{"formula": "CsRbH2", "sg": "R-3m", "xc": "DFT-PBE", "lowest optical phonon frequency at Γ (imaginary shown as negative) [cm^-1]": 41.46}
{"formula": "Hf2ZrSiO8", "sg": "I-4m2", "case": "-0.75% biaxial strain in the (001) plane", "xc": "hybrid DFT (HSE06)", "calculated lowest direct band-gap energy E_dir [eV]": 5.929}